Calculated properties

- Ba2Hf3Se8 in C2/m, #12: r2SCAN+rVV10 bulk/shear modulus ratio 3.44, compressional wave velocity 3.24 km s⁻¹, transverse sound velocity 1.48 km s⁻¹, average sound velocity 1.67 km s⁻¹, characteristic Debye temperature Θ 160 K, theoretical minimum κ_L 0.36 W/m·K
- Zr5Zn in C2/m, #12: DFT (r2SCAN) Zr–Zn nearest-neighbor distance 2.97 Å, d_NN(Zr–Zr) 3.02 Å
- Zr3Cu2Al7 in R-3m, #166: DFT (r2SCAN) second-order elastic constant C11 241 GPa, second-order elastic constant C12 58.8 GPa, second-order elastic constant C13 69.1 GPa, second-order elastic constant C33 252 GPa, second-order elastic constant C44 92.4 GPa, second-order elastic constant C14 -0.4 GPa
- SbBO3 in Cc, #9: r2SCAN+rVV10 heat of formation -1.94 eV atom⁻¹
- 12R-Rb2LiFeF6 in R-3m: r2SCAN+U bulk/shear modulus ratio 1.82, compressional wave velocity 4.42 km s⁻¹, transverse sound velocity 2.49 km s⁻¹, average sound velocity 2.77 km s⁻¹, characteristic Debye temperature Θ 340 K, theoretical minimum κ_L 0.89 W/m·K
- C9H12O4 in P-1: r2SCAN with spin–orbit coupling valence-band spin splitting 0.00 meV, valence-band spin-splitting constant 0.00 eV Å, spin-splitting energy ΔE (CB) 0.00 meV, CB spin-splitting coefficient α 0.00 eV Å
- Bi2CuVO7 in P-1, #2: r2SCAN shifted to the HSE06 gap computed absorption onset relative to the band gap 0.32 eV, lowest photon energy with direct absorption coefficient α_dir ≥ 10 μm⁻¹ 1.18 eV, direct-transition absorption coefficient α(589 nm) 9.9 per μm, ideal solar cell efficiency η (thickness L = 0.5 μm, direct absorption) 19.5 %
- CaScCu4 in F-43m, #216: DFT (r2SCAN) heat of formation -0.09 eV atom⁻¹
- LaZr2Ag in P4mm: DFT (r2SCAN) absorption cross section per unit volume of a small sphere in water from 400 to 700 nm 17 μm²/μm³, absorption cross section per unit volume of a small sphere in water from 700 to 1350 nm 3.7 μm²/μm³
- CaScAu2 in P4/mmm, #123: DFT (r2SCAN) heat of formation -0.84 eV atom⁻¹
- SrCaRhSi in R3m, #160: r2SCAN+rVV10 intraband plasma frequency 4.38 eV, root-mean-square Fermi velocity 5.27 ×10⁵ m/s, λ × ρ_0 14.4 ×10⁻¹⁶ Ω m², lowest plasma frequency ω_p 2.23 eV, highest plasma frequency ω_p in any direction 5.13 eV, electrical resistivity times electron mean free path (ρ·λ) for transport along the best axis 10.9 ×10⁻¹⁶ Ω m²
- Sr3CoFe2O9 in C2/m, #12: r2SCAN+U shear elastic modulus 94.0 GPa, tensile modulus 233 GPa, negative ratio of transverse to axial strain 0.24, calculated density 5.60 g/cm3, bulk modulus under hydrostatic loading 149 GPa, universal anisotropy index A^U 0.04
- ordered TlBr0.25Cl0.75 in Pmmm, #47: r2SCAN+rVV10 Cl 3p-band center vs. VBM (occupied states) -2.08 eV
- KV5Te8 in C2/m, #12: r2SCAN+rVV10 electronic DOS at the Fermi energy 0.38 per eV per atom
- YPdAg2 in Cmcm, #63: DFT (r2SCAN) principal component of the electric field gradient at the yttrium site 5.57 ×10²¹ V/m², (V_xx − V_yy)/V_zz at the Y site 0.34, principal component of the electric field gradient at the palladium site 10.9 ×10²¹ V/m², (V_xx − V_yy)/V_zz at the Pd site 0.35, abs(C_Q) for Pd 174 MHz, highest nuclear quadrupole resonance frequency of palladium 51.0 MHz
- V4GeC2P in P-6m2, #187: DFT (r2SCAN) L* value 76, a* (CIELAB colour) 0.00, colour coordinate b* 6, chroma (C*_ab) 6